Compound  Space group  Theory  Density [g/cm³]  Energy above competing phases [meV/atom]  Cohesive energy [eV/atom]
tetragonal Al4GeTe4  #82  r2SCAN+rVV10  4.36  -41  3.67